Computed values

We ran PET-OMAD-S (machine-learned potential) on In3GaO6 (R3) (-1% biaxial strain in the (0001) plane) and found that its elastic strain energy is 2.269 meV per atom and its average in-plane stress (tensile positive) is -3.094 GPa.
When orthorhombic ordered In<sub>0.75</sub>Ga<sub>0.25</sub>P (#25) (ε<sub>biax</sub> = -1.5% in the (001) plane) is calculated with PET-MAD-S 1.6 (machine-learned potential), the elastic strain energy is 3.274 meV per atom and the average in-plane stress (tensile positive) is -1.467 GPa.
When Na2Ag3Cl5 (C2/m) (-3% biaxial strain in the (100) plane) is calculated with PBEsol, the elastic strain energy is 5.491 meV per atom and the average in-plane stress (tensile positive) is -1.425 GPa.
When hexagonal WHfN<sub>2</sub> (#174) (ε<sub>biax</sub> = +2.4% in the (0001) plane) is calculated with SevenNet-l3i5 (machine-learned potential), the elastic strain energy is 11.73 meV per atom and the average in-plane stress (tensile positive) is 6.152 GPa.
We ran PBE on NaCl-type SrTe (under uniaxial strain of -2.4% in the [001] direction) and found that its elastic strain energy is 5.618 meV per atom and its tension-positive uniaxial stress is -2.029 GPa.
When cubic Rb<sub>4</sub>SeS<sub>4</sub> (#215) (strained +4.5% in shear between [110] and [001]) is calculated with MACE-MPA-0 (machine-learned potential), the elastic strain energy is 1.174 meV per atom and the shear stress is 0.208 GPa.
When SnS2 (Fd-3m) (+2% uniaxial strain along [110]) is calculated with PET-MAD-S 1.6 (machine-learned potential), the elastic strain energy is 1.996 meV per atom and the tension-positive uniaxial stress is 1.351 GPa.
We ran SevenNet-l3i5 (machine-learned potential) on orthorhombic CrGe<sub>2</sub>S<sub>3</sub> (#71) (under uniaxial strain of +1.2% in the [001] direction) (remark: doubtful: it relaxed to a cell whose proportions differ from the given one's by over 8%) and found that its elastic strain energy is 0.230 meV per atom and its tension-positive uniaxial stress is 0.332 GPa.
When rhombohedral ordered Sc<sub>0.5</sub>In<sub>0.5</sub>N (#166) (ε<sub>biax</sub> = +0.75% in the (0001) plane) is calculated with WC, the elastic strain energy is 1.781 meV per atom and the average in-plane stress (tensile positive) is 3.253 GPa.
When Li3SbO4 (I4/mmm) (+2.4% biaxial strain in the (001) plane) is calculated with PBEsol, the elastic strain energy is 9.434 meV per atom and the average in-plane stress (tensile positive) is 6.888 GPa.
When tetragonal ordered ZnS<sub>0.8</sub>Te<sub>0.2</sub> (#119) (ε<sub>biax</sub> = -4.5% in the (001) plane, all other strains zero) is calculated with LDA, the elastic strain energy is 50.86 meV per atom and the average in-plane stress (tensile positive) is -9.629 GPa.
We ran PET-OMAD-S (machine-learned potential) on Ti2InC (P63/mmc) (+1.5% biaxial strain in the (11-20) plane) and found that its elastic strain energy is 5.530 meV per atom and its average in-plane stress (tensile positive) is 3.921 GPa.